Computed values

Formula; Case; Method; Remark; Stable defect charge state q from VBM to CBM of Si [e]
an O vacancy near the interface of HfO2/SiO2 on Si(001) (model 2); 1.6 Å into the amorphous SiO2 from interface 3, the second interface of SiO2 with HfO2, at a site bonded to 1 Hf + 2 Si; TASK; "one site in one model; shallow levels aren't counted"; 0.00